{"compound": "ScCr2VO6", "space_group": "R3", "system": "at 300 K", "method": "r²SCAN+U", "50% quantile of the κL-weighted phonon frequency distribution [cm-1]": 101, "90% quantile of the κL-weighted phonon frequency distribution [cm-1]": 253}
{"compound": "trigonal TbCrTeO6", "space_group": "P-31c, trigonal", "system": "at 600 K", "method": "r²SCAN+U", "50% quantile of the κL-weighted phonon frequency distribution [cm-1]": 73, "90% quantile of the κL-weighted phonon frequency distribution [cm-1]": 267}
{"compound": "MnInHfS3", "space_group": "Cmcm", "system": "at 300 K", "method": "r2SCAN", "50% quantile of the κL-weighted phonon frequency distribution [cm-1]": 67, "90% quantile of the κL-weighted phonon frequency distribution [cm-1]": 265}
{"compound": "ZnMnScS4", "space_group": "Imma", "system": "at 600 K", "method": "r2SCAN", "50% quantile of the κL-weighted phonon frequency distribution [cm-1]": 48, "90% quantile of the κL-weighted phonon frequency distribution [cm-1]": 139}